Calculated properties

| formula | symmetry | system | functional | remark | result |
|---|---|---|---|---|---|
| Mg4Sc3Sb2N9 | C2/m | - | HSE | - | calculated band gap 2.55 eV |
| La2W2O9 | P21/c | (011) surface | r²SCAN | perhaps lowered by a distortion | surface energy 0.94 J/m2 |